First-principles data

## rutile GeO2, pair made of silicon at the germanium position and gallium at the germanium position, charge 0, spin 1/2, about Cs symmetry, nucleus: O with 1 Si at 1.83 Å and 2 Ge at 1.92 Å, 2.51 Å from the atom with the most spin, mean of 2 alike
DFT-HSE06 results
a_iso(¹⁷O): -9.67 MHz
axial component of the ¹⁷O hyperfine tensor, (A∥ − A_iso)/2: -10.6 MHz
¹⁷O CQ: 7.10 MHz
ηQ: 0.18
net spin within the atom's Voronoi cell: 0.057 electrons
s-projected spin magnetization within the atom's PAW sphere: 0.002 electrons

## monoclinic ZrO2 (P21/c), Sc on Zr's site next to Ta on Zr's site, charge +1, spin 1/2, about C1 symmetry, nucleus: O with 1 Sc at 2.06 Å and 2 Zr at 2.07 to 2.12 Å, 2.84 Å from the atom with the most spin
PBEsol on HSE06 geometries results
a_iso(¹⁷O): -4.46 MHz
axial component of the ¹⁷O hyperfine tensor, (A∥ − A_iso)/2: -11.8 MHz
¹⁷O CQ: 1.03 MHz
net spin within the atom's Voronoi cell: 0.077 electrons

## rutile TiO2, nickel at the titanium position, charge +1, spin 1/2, about C1 symmetry, nucleus: O with 1 Ni at 1.85 Å and 2 Ti at 2.19 to 2.24 Å, with the most spin
PBEsol on HSE06 geometries results
remark: this charge is never the stable one; the ground state is unsure
a_iso(¹⁷O): -17.5 MHz
axial component of the ¹⁷O hyperfine tensor, (A∥ − A_iso)/2: -69.8 MHz
¹⁷O CQ: -2.14 MHz
net spin within the atom's Voronoi cell: 0.494 electrons

## corundum (Al2O3), pair made of zinc at the aluminum position and hafnium at the aluminum position, charge -1, spin 1/2, about C1 symmetry, nucleus: O with 3 Al at 1.81 to 1.94 Å and 1 Hf at 2.08 Å, 2.08 Å from the atom with the most spin
DFT-HSE06 results
a_iso(¹⁷O): 3.10 MHz
axial component of the ¹⁷O hyperfine tensor, (A∥ − A_iso)/2: -6.12 MHz
¹⁷O CQ: 2.13 MHz
ηQ: 0.34
net spin within the atom's Voronoi cell: 0.072 electrons
local p-channel spin population (PAW-sphere projection): 0.013 electrons

## ordered Hf0.5Zr0.5O2 (Pc), pair made of an oxygen vacancy defect and silicon at the hafnium position, polar orthorhombic phase, Hf and Zr in alternate (001) planes, charge -1, spin 1/2, on the O site with 2 Hf and 1 Zr at a mean 2.11 Å, about C1 symmetry, nucleus: O with 2 Zr at 2.07 to 2.12 Å and 1 Hf at 2.13 Å, 2.77 Å from the atom with the most spin
DD-PBE0 on HSE06 geometries results
a_iso(¹⁷O): -26.9 MHz
axial component of the ¹⁷O hyperfine tensor, (A∥ − A_iso)/2: -2.96 MHz
net spin within the atom's Voronoi cell: 0.031 electrons

## ZnO, pair made of tin at the zinc position and magnesium at the zinc position, charge +1, spin 1/2, about Cs symmetry, nucleus: O with 4 Zn at 1.96 to 1.99 Å, 3.79 Å from the atom with the most spin
DD-PBE0 on HSE06 geometries results
remark: probably depends on the cell's size
a_iso(¹⁷O): -19.1 MHz
axial component of the ¹⁷O hyperfine tensor, (A∥ − A_iso)/2: -0.79 MHz
¹⁷O CQ: -0.35 MHz
net spin within the atom's Voronoi cell: 0.008 electrons

## monoclinic HfO2 (P2_1/c), pair made of interstitial lithium and silicon at the hafnium position, charge 0, spin 1/2, about C1 symmetry, nucleus: O with 1 Si at 1.67 Å and 2 Hf at 2.14 to 2.15 Å, 1.67 Å from the atom with the most spin
PBEsol on HSE06 geometries results
remark: this charge is never the stable one
a_iso(¹⁷O): -25.2 MHz
axial component of the ¹⁷O hyperfine tensor, (A∥ − A_iso)/2: -8.34 MHz
¹⁷O CQ: 2.44 MHz
net spin within the atom's Voronoi cell: 0.050 electrons

## beta-Ga2O3, pair made of lithium at the gallium position and iron at the gallium position, charge +1, spin 3, on the Ga site with 4 O at a mean 1.84 Å and the Ga site with 6 O at a mean 2.00 Å, about C1 symmetry, nucleus: O with 2 Ga at 1.82 to 1.96 Å and 1 Fe at 1.97 Å, 1.97 Å from the atom with the most spin
DD-PBE0 on HSE06 geometries results
a_iso(¹⁷O): -12.4 MHz
axial component of the ¹⁷O hyperfine tensor, (A∥ − A_iso)/2: -2.01 MHz
¹⁷O CQ: 4.93 MHz
net spin within the atom's Voronoi cell: 0.139 electrons

## HfSiO4 (I41/amd), P on Si's site next to Ti on Hf's site, charge -2, spin 1/2, about C1 symmetry, nucleus: O with 1 P at 1.56 Å and 1 Hf at 2.07 Å, 2.75 Å from the atom with the most spin
DD-PBE0 on HSE06 geometries results
a_iso(¹⁷O): -10.2 MHz
axial component of the ¹⁷O hyperfine tensor, (A∥ − A_iso)/2: -2.31 MHz
¹⁷O CQ: -5.76 MHz
net spin within the atom's Voronoi cell: 0.016 electrons

## α-quartz SiO2 (P3221), N on O's site next to Zr on Si's site, charge +2, spin 1/2, about C1 symmetry, nucleus: O with 1 N at 1.32 Å, 1 Si at 1.74 Å and 1 Zr at 2.89 Å, 1.32 Å from the atom with the most spin
DD-PBE0 on HSE06 geometries results
a_iso(¹⁷O): -43.4 MHz
axial component of the ¹⁷O hyperfine tensor, (A∥ − A_iso)/2: -51.8 MHz
¹⁷O CQ: -13.1 MHz
net spin within the atom's Voronoi cell: 0.273 electrons

## cubic Y2O3, copper at the yttrium position, charge +2, spin 1, on the Y site with 6 O at a mean 2.28 Å, about C1 symmetry, nucleus: O with 4 Y at 2.18 to 2.39 Å, 2.76 Å from the atom with the most spin
DFT-HSE06 results
remark: a lower, rearranged state exists
a_iso(¹⁷O): -8.44 MHz
axial component of the ¹⁷O hyperfine tensor, (A∥ − A_iso)/2: -7.18 MHz
¹⁷O CQ: -1.31 MHz
ηQ: 0.76
net spin within the atom's Voronoi cell: 0.094 electrons
s-projected spin magnetization within the atom's PAW sphere: 0.003 electrons

## MgO (Fm-3m), Nb on Mg's site, charge 0, spin 3/2, about Oh symmetry, nucleus: O with 5 Mg at 2.02 to 2.12 Å and 1 Nb at 2.21 Å, 2.21 Å from the atom with the most spin, mean of 6 alike
DD-PBE0 on HSE06 geometries results
a_iso(¹⁷O): -0.14 MHz
axial component of the ¹⁷O hyperfine tensor, (A∥ − A_iso)/2: 2.05 MHz
¹⁷O CQ: -0.64 MHz
net spin within the atom's Voronoi cell: 0.101 electrons